{"formula": "InAs", "sg": "No. 216", "case": "(111)[11-2] shear test under a steady hydrostatic tensile preload of 2 GPa, otherwise free to deform, stress and strain zeroed after preloading", "xc": "RPBE", "true stress in shear at 42% strain [GPa]": 3.75, "true stress in shear at 45.5% strain [GPa]": 3.71, "true stress in shear at 49% strain [GPa]": 3.59}
{"formula": "CdSe", "sg": "No. 216", "case": "sheared along [11-2] on (111), cell otherwise free to relax", "xc": "GGA-PBEsol", "true stress in shear at 1.4% strain [GPa]": 0.15, "true stress in shear at 3.5% strain [GPa]": 0.36, "true stress in shear at 7% strain [GPa]": 0.68, "true stress in shear at 10.5% strain [GPa]": 0.94, "true stress in shear at 14% strain [GPa]": 1.16, "true stress in shear at 17.5% strain [GPa]": 1.34}
{"formula": "Os", "sg": "No. 194", "case": "sheared along [1-100] on (0001), cell otherwise free to relax", "xc": "RPBE", "true stress in shear at 1.4% strain [GPa]": 3.49, "true stress in shear at 3.5% strain [GPa]": 8.60, "true stress in shear at 7% strain [GPa]": 16.2, "true stress in shear at 8.8% strain [GPa]": 19.2, "true stress in shear at 10.5% strain [GPa]": 21.4, "true stress in shear at 12.2% strain [GPa]": 22.1}
{"formula": "W", "sg": "Pm-3n", "case": "A15 structure, in shear on (001) along [110], other stresses relaxed", "xc": "RPBE", "remark": "past the first instability in r2SCAN", "true stress in shear at 45.5% strain [GPa]": 20.2}
{"formula": "ZrN", "sg": "Fm-3m", "case": "under a constant hydrostatic pressure of 8 GPa, in shear on (110) along [1-10], other stresses relaxed, stress and strain counted from the hydrostatic state", "xc": "RPBE", "true stress in shear at 1.4% strain [GPa]": 3.07, "true stress in shear at 3.5% strain [GPa]": 7.72, "true stress in shear at 7% strain [GPa]": 15.3, "true stress in shear at 10.5% strain [GPa]": 21.7}
{"formula": "PtAl2", "sg": "No. 225", "case": "fluorite, sheared on the (110) plane in the [1-10] direction, all other stresses relaxed to zero", "xc": "r²SCAN", "remark": "past the first instability in r2SCAN", "true stress in shear at 14% strain [GPa]": 5.17, "true stress in shear at 17.5% strain [GPa]": 6.30, "true stress in shear at 21% strain [GPa]": 7.62, "true stress in shear at 24.5% strain [GPa]": 9.18, "true stress in shear at 28% strain [GPa]": 11.0, "true stress in shear at 31.5% strain [GPa]": 13.0}
{"formula": "NbN", "sg": "No. 225", "case": "relaxed (110)[1-10] shear, constant hydrostatic P = 8 GPa, stress and strain measured from the pressurized state", "xc": "r²SCAN", "remark": "in r2SCAN the structure is unstable, or nearly so, even before it's strained", "true stress in shear at 19.2% strain [GPa]": 29.9, "true stress in shear at 21% strain [GPa]": 28.6}
{"formula": "TiSi2", "sg": "No. 180", "case": "C40 crystal, shear plane (11-21), shear direction [-12-1-3], cell otherwise free to relax", "xc": "RPBE", "true stress in shear at 21% strain [GPa]": 13.8, "true stress in shear at 24.5% strain [GPa]": 14.5, "true stress in shear at 28% strain [GPa]": 14.3, "true stress in shear at 31.5% strain [GPa]": 7.40}
{"formula": "HfSi2", "sg": "Cmcm", "case": "C49 structure, axes c < a < b, in shear on (010) along [100], other stresses relaxed", "xc": "RPBE", "true stress in shear at 1.4% strain [GPa]": 1.43, "true stress in shear at 3.5% strain [GPa]": 3.54, "true stress in shear at 7% strain [GPa]": 6.79, "true stress in shear at 10.5% strain [GPa]": 9.57, "true stress in shear at 14% strain [GPa]": 11.8, "true stress in shear at 17.5% strain [GPa]": 13.3}
{"formula": "Si", "sg": "Fd-3m", "case": "ordered alloy with N on 1 of 16 Si sites, neutral Si15N cell of symmetry R3m, in shear on (111) along [11-2], other stresses relaxed", "xc": "GGA-PBEsol", "remark": "the structure may change to another form before the highest stress; the cell distorts with no load, and only one orientation of that was followed", "true stress in shear at 32.8% strain [GPa]": 3.83}
{"formula": "Ge", "sg": "No. 227", "case": "ordered alloy with B substituting for 1 of 16 Ge atoms, Ge15B (F-43m), uncharged cell, pure shear stress on (111) along [11-2], other stresses zero", "xc": "RPBE", "true stress in shear at 1.4% strain [GPa]": 0.47, "true stress in shear at 3.5% strain [GPa]": 1.19, "true stress in shear at 7% strain [GPa]": 2.26, "true stress in shear at 10.5% strain [GPa]": 3.26, "true stress in shear at 14% strain [GPa]": 4.14, "true stress in shear at 17.5% strain [GPa]": 4.83}
{"formula": "RuO2", "sg": "No. 136", "case": "rutile structure, shear on the (010) plane in the [001] direction, remaining stresses relaxed to zero", "xc": "RPBE", "remark": "past the peak, where the crystal may have given way", "true stress in shear at 24.9% strain [GPa]": 21.3}
{"formula": "GaN", "sg": "No. 186", "case": "ordered alloy with Sc substituting for 1 of 6 Ga atoms, wurtzite phase, neutral Ga5ScN6 cell with P31m symmetry, sheared on the (10-10) plane in the [-12-10] direction, all other stresses relaxed to zero", "xc": "GGA-PBEsol", "true stress in shear at 1.4% strain [GPa]": 1.14, "true stress in shear at 3.5% strain [GPa]": 2.85, "true stress in shear at 7% strain [GPa]": 5.56, "true stress in shear at 10.5% strain [GPa]": 8.01, "true stress in shear at 14% strain [GPa]": 10.1, "true stress in shear at 17.5% strain [GPa]": 11.8}
{"formula": "W5Si3", "sg": "No. 140", "case": "W5Si3-type crystal, [1-11] shear loading on (110), cell otherwise free to relax", "xc": "r²SCAN", "true stress in shear at 21% strain [GPa]": 18.8, "true stress in shear at 22.8% strain [GPa]": 19.0, "true stress in shear at 24.5% strain [GPa]": 18.9}
{"formula": "BAs", "sg": "No. 216", "case": "(111)[11-2] shear test under a steady hydrostatic tensile preload of 2 GPa, otherwise free to deform, stress and strain zeroed after preloading", "xc": "GGA-PBEsol", "true stress in shear at 21% strain [GPa]": 15.4, "true stress in shear at 24.5% strain [GPa]": 16.3, "true stress in shear at 28% strain [GPa]": 17.1, "true stress in shear at 31.5% strain [GPa]": 17.5, "true stress in shear at 35% strain [GPa]": 18.0, "true stress in shear at 38.5% strain [GPa]": 18.2}
{"formula": "SiC", "sg": "P63mc", "case": "6H polytype, in shear on (0001) along [1-100], other stresses relaxed", "xc": "r²SCAN", "true stress in shear at 1.4% strain [GPa]": 2.46, "true stress in shear at 3.5% strain [GPa]": 6.11, "true stress in shear at 7% strain [GPa]": 12.0, "true stress in shear at 10.5% strain [GPa]": 17.5, "true stress in shear at 14% strain [GPa]": 22.4, "true stress in shear at 17.5% strain [GPa]": 26.4}
{"formula": "Al3Sc", "sg": "No. 221", "case": "L12, (110)[1-10] shear, remaining stress components relaxed to zero", "xc": "r²SCAN", "true stress in shear at 1.4% strain [GPa]": 1.17, "true stress in shear at 3.5% strain [GPa]": 2.87, "true stress in shear at 7% strain [GPa]": 5.46, "true stress in shear at 10.5% strain [GPa]": 7.62, "true stress in shear at 14% strain [GPa]": 9.26, "true stress in shear at 17.5% strain [GPa]": 10.1}
{"formula": "InP", "sg": "No. 186", "case": "wurtzite-type, sheared along [2-1-10] on (0001) with the remaining stresses relaxed to zero", "xc": "GGA-PBEsol", "true stress in shear at 1.4% strain [GPa]": 0.37, "true stress in shear at 3.5% strain [GPa]": 0.92, "true stress in shear at 7% strain [GPa]": 1.81, "true stress in shear at 10.5% strain [GPa]": 2.64, "true stress in shear at 14% strain [GPa]": 3.38, "true stress in shear at 17.5% strain [GPa]": 4.01}
{"formula": "BN", "sg": "No. 186", "case": "wurtzite-type, sheared along [2-1-10] on (0001) with the remaining stresses relaxed to zero", "xc": "RPBE", "true stress in shear at 1.4% strain [GPa]": 4.53, "true stress in shear at 3.5% strain [GPa]": 11.3, "true stress in shear at 7% strain [GPa]": 22.3, "true stress in shear at 10.5% strain [GPa]": 32.8, "true stress in shear at 14% strain [GPa]": 42.5, "true stress in shear at 17.5% strain [GPa]": 51.1}
{"formula": "MoP", "sg": "No. 187", "case": "WC-type crystal, [2-1-10] shear loading on (0001), cell otherwise free to relax", "xc": "RPBE", "remark": "past the first instability in r2SCAN", "true stress in shear at 24.5% strain [GPa]": 25.0, "true stress in shear at 28% strain [GPa]": 25.2, "true stress in shear at 31.5% strain [GPa]": 24.5}
{"formula": "WC", "sg": "No. 187", "case": "WC-type crystal, [0001] shear loading on (11-20), cell otherwise free to relax", "xc": "GGA-PBEsol", "true stress in shear at 1.4% strain [GPa]": 4.49, "true stress in shear at 3.5% strain [GPa]": 11.1, "true stress in shear at 7% strain [GPa]": 21.5, "true stress in shear at 10.5% strain [GPa]": 30.6, "true stress in shear at 14% strain [GPa]": 37.3, "true stress in shear at 17.5% strain [GPa]": 41.1}
{"formula": "ZrO2", "sg": "No. 29", "case": "polar orthorhombic structure with a > c > b, (001) plane sheared in the [100] direction, all other stresses relaxed to zero", "xc": "GGA-PBEsol", "true stress in shear at 1.4% strain [GPa]": 1.19, "true stress in shear at 3.5% strain [GPa]": 2.88, "true stress in shear at 5.2% strain [GPa]": 4.15, "true stress in shear at 6.1% strain [GPa]": 4.68, "true stress in shear at 7% strain [GPa]": 5.02, "true stress in shear at 7.9% strain [GPa]": 4.92}
{"formula": "Co", "sg": "Fm-3m", "case": "in shear on (111) along [11-2], other stresses relaxed", "xc": "RPBE", "true stress in shear at 1.4% strain [GPa]": 0.96, "true stress in shear at 3.5% strain [GPa]": 2.19, "true stress in shear at 7% strain [GPa]": 3.47}
{"formula": "ZrAl3", "sg": "I4/mmm", "case": "D023 structure, in shear on (001) along [010], other stresses relaxed", "xc": "GGA-PBEsol", "true stress in shear at 1.4% strain [GPa]": 1.24, "true stress in shear at 3.5% strain [GPa]": 3.09, "true stress in shear at 7% strain [GPa]": 6.04, "true stress in shear at 10.5% strain [GPa]": 8.60, "true stress in shear at 14% strain [GPa]": 10.6, "true stress in shear at 17.5% strain [GPa]": 12.1}
{"formula": "CuPd", "sg": "No. 221", "case": "sheared along [1-11] on (110), cell otherwise free to relax", "xc": "GGA-PBEsol", "remark": "so low a stress is rough, and there may be a later peak", "true stress in shear at 1.4% strain [GPa]": 0.35, "true stress in shear at 3.5% strain [GPa]": 0.80}
{"formula": "CoSi2", "sg": "Fm-3m", "case": "fluorite-type structure, under a constant hydrostatic tension of 2 GPa, in shear on (001) along [110], other stresses relaxed, stress and strain counted from the hydrostatic state", "xc": "GGA-PBEsol", "true stress in shear at 1.4% strain [GPa]": 1.32, "true stress in shear at 3.5% strain [GPa]": 3.27, "true stress in shear at 7% strain [GPa]": 6.26, "true stress in shear at 10.5% strain [GPa]": 8.62}
{"formula": "Ag", "sg": "No. 225", "case": "sheared along [-1-12] on (111), cell otherwise free to relax", "xc": "RPBE", "remark": "past the first instability in r2SCAN", "true stress in shear at 14% strain [GPa]": 2.85, "true stress in shear at 17.5% strain [GPa]": 3.34, "true stress in shear at 21% strain [GPa]": 3.65, "true stress in shear at 24.5% strain [GPa]": 3.73, "true stress in shear at 28% strain [GPa]": 3.67, "true stress in shear at 31.5% strain [GPa]": 3.47}
{"formula": "Si2N2O", "sg": "No. 36", "case": "sinoite structure, axes c < b < a, shear on (100) along [001], other stresses relaxed", "xc": "r²SCAN", "true stress in shear at 21% strain [GPa]": 13.7, "true stress in shear at 24.5% strain [GPa]": 15.9, "true stress in shear at 28% strain [GPa]": 17.9, "true stress in shear at 31.5% strain [GPa]": 19.1, "true stress in shear at 32.4% strain [GPa]": 19.2, "true stress in shear at 33.2% strain [GPa]": 19.2}
{"formula": "NbSi2", "sg": "P6222", "case": "C40 structure, in shear on (11-20) along [0001], other stresses relaxed", "xc": "GGA-PBEsol", "remark": "past the first instability in r2SCAN", "true stress in shear at 21% strain [GPa]": 22.4, "true stress in shear at 21.9% strain [GPa]": 21.6, "true stress in shear at 22.8% strain [GPa]": 11.4, "true stress in shear at 24.5% strain [GPa]": 8.66}
{"formula": "Ru", "sg": "No. 225", "case": "sheared along [1-10] on (110), cell otherwise free to relax", "xc": "r²SCAN", "remark": "past the first instability in r2SCAN", "true stress in shear at 29.8% strain [GPa]": 27.7, "true stress in shear at 31.5% strain [GPa]": 24.3}
{"formula": "Sb2Te3", "sg": "No. 166", "case": "tetradymite structure, sheared along [1-100] on (0001), remaining stresses zero", "xc": "optB88-vdW", "true stress in shear at 1.4% strain [GPa]": 0.24, "true stress in shear at 3.5% strain [GPa]": 0.46, "true stress in shear at 4.4% strain [GPa]": 0.52, "true stress in shear at 5.2% strain [GPa]": 0.55, "true stress in shear at 5.7% strain [GPa]": 0.55, "true stress in shear at 6.1% strain [GPa]": 0.53}
{"formula": "TaC", "sg": "No. 225", "case": "sheared along [110] on (001), cell otherwise free to relax", "xc": "GGA-PBEsol", "remark": "past the first instability in r2SCAN", "true stress in shear at 21% strain [GPa]": 33.8, "true stress in shear at 24.5% strain [GPa]": 36.3, "true stress in shear at 26.6% strain [GPa]": 36.6, "true stress in shear at 28% strain [GPa]": 36.5, "true stress in shear at 29.8% strain [GPa]": 35.9, "true stress in shear at 31.5% strain [GPa]": 34.7}